Simulation summary

We ran PBEsol (partly with r2SCAN force constants) + T-matrix and Boltzmann transport on an interstitial H atom in cubic boron arsenide (charge -1, no free-carrier scattering, 1e20 defects/cm³) (remark: the same calculation in r2SCAN missed its lab check on dopants that give free carriers; from a small supercell, whose images affect the defect strongly) and found that its lattice thermal conductivity suppression (1 − κ_L/κ_L,0) at 300 K is 85 % and its increase in inverse thermal conductivity at 300 K is 4.4 m K/kW.
We ran r2SCAN + T-matrix and Boltzmann transport on Mg at the Hf position in monoclinic hafnia (charge -2, no free-carrier scattering, 1e20 defects/cm³, averaged over directions) (remark: this method missed its lab check on dopants that give free carriers; the defect's scattering is probably a little low; the host's anharmonic force constants fit less well than usual) and found that its lattice thermal conductivity suppression (1 − κ_L/κ_L,0) at 300 K is 16 % and its increase in inverse thermal conductivity at 300 K is 15 m K/kW.
We ran PBEsol (partly with r2SCAN force constants) + T-matrix and Boltzmann transport on a vacancy on P's site in zinc-blende BP (space group F-43m) (charge +1, no free-carrier scattering, 1e20 defects/cm³) (remark: the same calculation in r2SCAN missed its lab check on dopants that give free carriers; from a small supercell, whose images affect the defect strongly; a lower structure may have been missed; this charge state may not be the stable one) and found that its lattice thermal conductivity suppression (1 − κ_L/κ_L,0) at 300 K is 72 % and its increase in inverse thermal conductivity at 300 K is 5.1 m K/kW.
When an interstitial H atom in 3C-silicon carbide (space group F-43m, No. 216) (charge +1, no free-carrier scattering, 1e20 defects/cm³) is calculated with r2SCAN + T-matrix and Boltzmann transport (remark: this method missed its lab check on dopants that give free carriers; the defect's scattering is probably a little low; rough, as an atom is too loosely held to be harmonic; its structure depends on the supercell's size), the lattice thermal conductivity suppression (1 − κ_L/κ_L,0) at 300 K is 58 % and the increase in inverse thermal conductivity at 300 K is 2.7 m K/kW.
We ran PBEsol (partly with r2SCAN force constants) + T-matrix and Boltzmann transport on Ba at the Ga position in gallium(III) arsenide (GaAs) (charge -1, Ba relaxed off the site, no free-carrier scattering, 1e20 defects/cm³) (remark: the same calculation in r2SCAN missed its lab check on dopants that give free carriers; the defect's scattering is probably a little low; from a small supercell, whose images affect the defect strongly; rough, as an atom is too loosely held to be harmonic) and found that its lattice thermal conductivity suppression (1 − κ_L/κ_L,0) at 300 K is 68 % and its increase in inverse thermal conductivity at 300 K is 59 m K/kW.
When S on O's site in bixbyite In2O3 (space group Ia-3) (neutral, 1e20 defects/cm³) is calculated with PBEsol (partly with r2SCAN force constants) + T-matrix and Boltzmann transport (remark: the same calculation in r2SCAN missed its lab check), the lattice thermal conductivity suppression (1 − κ_L/κ_L,0) at 300 K is 10 % and the increase in inverse thermal conductivity at 300 K is 8.9 m K/kW.
We ran r2SCAN + T-matrix and Boltzmann transport on C at the O position in α-aluminum oxide (space group R-3c, No. 167) (charge -2, no free-carrier scattering, 1e20 defects/cm³, averaged over directions) (remark: this method missed its lab check on dopants that give free carriers; the defect's scattering is probably a little low; the change in the bonds probably reaches beyond the atoms calculated) and found that its lattice thermal conductivity suppression (1 − κ_L/κ_L,0) at 300 K is 14 % and its increase in inverse thermal conductivity at 300 K is 4.1 m K/kW.
When interstitial Si in C (space group Fd-3m) (neutral, 2 unpaired electrons, 1e20 defects/cm³) is calculated with HSE06 (partly with r2SCAN force constants) + T-matrix and Boltzmann transport (remark: the same calculation in r2SCAN missed its lab check; leaves out scattering by the defect's spin or reorientation; from a small supercell, whose images affect the defect strongly), the lattice thermal conductivity suppression (1 − κ_L/κ_L,0) at 300 K is 76 % and the increase in inverse thermal conductivity at 300 K is 1.2 m K/kW.
We ran HSE06 (partly with r2SCAN force constants) + T-matrix and Boltzmann transport on an interstitial Na atom in zinc blende GeSi (ordered model, charge +1, no free-carrier scattering, 1e20 defects/cm³) (remark: the same calculation in r2SCAN missed its lab check on dopants that give free carriers; the real, disordered material conducts heat much less well) and found that its lattice thermal conductivity suppression (1 − κ_L/κ_L,0) at 300 K is 33 % and its increase in inverse thermal conductivity at 300 K is 3.7 m K/kW.
When Sb at the Mg position in magnesia (MgO) (charge +1, no free-carrier scattering, 1e20 defects/cm³) is calculated with PBEsol (partly with r2SCAN force constants) + T-matrix and Boltzmann transport (remark: the same calculation in r2SCAN missed its lab check on dopants that give free carriers; the defect's scattering is probably a little low), the lattice thermal conductivity suppression (1 − κ_L/κ_L,0) at 300 K is 34 % and the increase in inverse thermal conductivity at 300 K is 9.3 m K/kW.
When Mg at the Ga position in corundum-type gallium(III) oxide (charge -1, no free-carrier scattering, 1e20 defects/cm³, averaged over directions) is calculated with r2SCAN + T-matrix and Boltzmann transport (remark: this method missed its lab check on dopants that give free carriers; the defect's scattering is probably a little low), the lattice thermal conductivity suppression (1 − κ_L/κ_L,0) at 300 K is 3.2 % and the increase in inverse thermal conductivity at 300 K is 2.0 m K/kW.
When La at the Al position in aluminum arsenide (AlAs) (neutral, 1e20 defects/cm³) is calculated with r2SCAN + T-matrix and Boltzmann transport (remark: this method missed its lab check), the lattice thermal conductivity suppression (1 − κ_L/κ_L,0) at 300 K is 74 % and the increase in inverse thermal conductivity at 300 K is 29 m K/kW.
We ran PBEsol (partly with r2SCAN force constants) + T-matrix and Boltzmann transport on Sc at the In position in indium gallium zinc oxide (ZnInGaO₄) (space group R3m, No. 160) (ordered model, neutral, 1e20 defects/cm³, averaged over directions) (remark: the same calculation in r2SCAN missed its lab check; the real, disordered material conducts heat much less well; probably a little high, from the phonon mesh) and found that its lattice thermal conductivity suppression (1 − κ_L/κ_L,0) at 300 K is 5.3 % and its increase in inverse thermal conductivity at 300 K is 2.4 m K/kW.
We ran HSE06 (partly with r2SCAN force constants) + T-matrix and Boltzmann transport on B on N's site in wurtzite AlN (space group P63mc) (charge -2, no free-carrier scattering, 1e20 defects/cm³, averaged over directions) (remark: the same calculation in r2SCAN missed its lab check on dopants that give free carriers; the defect's scattering is probably a little low; the change in the bonds probably reaches beyond the atoms calculated) and found that its lattice thermal conductivity suppression (1 − κ_L/κ_L,0) at 300 K is 44 % and its increase in inverse thermal conductivity at 300 K is 2.3 m K/kW.
When a substitutional Ni atom in silicon (Si) (neutral, 1e20 defects/cm³) is calculated with r2SCAN + T-matrix and Boltzmann transport (remark: this method missed its lab check; the change in the bonds probably reaches beyond the atoms calculated; rough, as its electronic state depends on the k-points; rough, as an atom is too loosely held to be harmonic), the lattice thermal conductivity suppression (1 − κ_L/κ_L,0) at 300 K is 77 % and the increase in inverse thermal conductivity at 300 K is 21 m K/kW.